Calculated properties

PBEsol predicts that the Ru_Co (q = 0) defect in SrRuCoAs₂ in I4̄m2 (25-atom simulation cell) has a density of states within about 0.4 eV of the Fermi level of 0.462 states/eV per atom.
r2SCAN predicts that the Mg_Pt defect in L11 PtCu (1 out of 16) has a density of states within about 0.4 eV of the Fermi level of 0.470 states/eV per atom.
PBEsol predicts that the Zr_Ta defect in TaNb₂MoC₂ in P3m1 (1 out of 4) has a density of states within about 0.4 eV of the Fermi level of 0.423 states/eV per atom.
r2SCAN+SOC gives P substituting for N in Hf2ZrAgN in P2/m (1 in 6) a density of states within about 0.4 eV of the Fermi level of 0.556 states/eV per atom.
r2SCAN+SOC gives Ti₂Rh₂Ni₂GaAl in P4̄m2 a density of states within about 0.4 eV of the Fermi level of 0.800 states/eV per atom.
HSE06 predicts that Bi substituting for Ta in alpha-Ta2C in P-3m1 (1 in 18) has a density of states within about 0.4 eV of the Fermi level of 0.221 states/eV per atom.
HSE06 predicts that a neutral In-on-Sc antisite in Sc3Pd2In3 in P-62m (24-atom cell) has a density of states within about 0.4 eV of the Fermi level of 0.453 states/eV per atom.
optB86b-vdW predicts that a neutral Cr vacancy in Ta2CrFe in Fm-3m (32-atom cell) has a density of states within about 0.4 eV of the Fermi level of 0.671 states/eV per atom.